First-principles data

We ran HSE06 ΔSCF on r²SCAN+rVV10 geometries on a C atom (bonded to O and 2 C; one of 2 alike) of intact adsorbed acetylacetone (enol) on hydroxylated α-Al₂O₃(0001) substrate with 5.1 × 10¹⁴ terminal and 5.1 × 10¹⁴ bridging OH groups per cm² (at a coverage of 0.73/nm²) (remark: not checked against measurements; a bond of the surface opens; less sure, as electrons probably drifted into a level that the hole pulls down) and found that its core-level C 1s binding-energy shift (relative to C bonded to O and 2 C in gaseous Hacac, C-O 1.25 Å, C-C 1.43 to 1.50 Å) is 0.90 eV. We ran rev-vdW-DF2 on H loss from adsorbed SiH₄ to give SiH₃* and H* on the Ni/Si termination of NiSi(111) after preadsorption of 2.6 PF₃/nm² (supercell area of 1.16 nm²) (remark: this method missed its lab check on clean surfaces' barriers; the clean surface's value is doubtful) and found that its energy of the transition state less that on the clean surface, both relative to the gas is 0.04 eV. We ran HSE06 on r²SCAN geometries on BaF₂ (Fm3̄m, cubic) (fluorite structure, uniaxial tension along [100], all other stress components relaxed) (remark: the same calculation in r2SCAN missed its lab check; in r2SCAN an instability sets in before the peak) and found that its ideal tensile strength (estimated at r2SCAN's peak strain) is 28.8 GPa. We ran rev-vdW-DF2 on the surface reaction SiHCl₃* → SiHCl₂* + Cl* on CoSi (100), Co/Si-terminated, carrying 1.9 Cp per nm² beforehand (supercell area of 1.56 nm²) (remark: this method missed its lab check on clean surfaces' barriers; any barrier to entering the layer is left out; DFT didn't follow the whole path) and found that its energy of the transition state relative to the gas-phase reactant is -0.41 eV.